DFT results

rhombohedral Pb5Se2Te3 (#166), (11-20) facet, 6.7 Å thick film by DFT-HSE06 -> calculated direct gap E_g,dir 0.799 eV
orthorhombic KCaClBr2 (#63), (100) facet, 8.4 Å thick film by r2SCAN+D3(BJ)-ATM (remark: doubtful: it includes the strain energy of another functional's geometry) -> surface formation energy 0.45 J/m²
hexagonal Ti10Al3Sb3 (#189), tin-on-antimony substitution, sublattice concentration 1/6 by r2SCAN+SOC -> substitution energy 0.59 eV
tetragonal Ca2AuCu (#123) by DFT-r2SCAN -> mean density of states in a window of roughly ±0.4 eV centred on E_F 0.622 states/eV per atom
monoclinic TaTe2Br2 (#12) by DFT-PBEsol -> shortest nearest-neighbor distance 2.703 Å
HfVO4 (P21/c) by DFT-PBEsol -> atomic volume 10.3 Å^3/atom
Mg2GaPN4 (Pmn21), Ge substituting for Ga, 1 in 4 by TASK -> calculated maximum gap around the Fermi energy 1.722 eV, calculated occupied-unoccupied gap 0.734 eV
hexagonal TaSn2 (#180), (0001) facet, 4.9 Å thick film by MACE-MPA-0 (machine-learned potential) -> surface formation energy 0.98 J/m²
hexagonal TiTaAlC (#187) by DFT-HSE06 -> mean density of states in a window of roughly ±0.4 eV centred on E_F 0.252 states/eV per atom
orthorhombic Ca4Cu3Zn (#25), neutral zinc vacancy defect, 32-atom supercell by DFT-HSE06 -> mean density of states in a window of roughly ±0.4 eV centred on E_F 0.509 states/eV per atom
CoCu2Al, (11-20)-oriented slab, thickness ≈ 8 Å by DFT-HSE06 (remark: doubtful) -> work function 4.36 eV
Cr2Se2ClI (Pmm2), S substituting for I, 1 in 4 by rVV10 -> total spin magnetic moment of the cell 23 μ_B, largest on-site spin moment 2.901 μ_B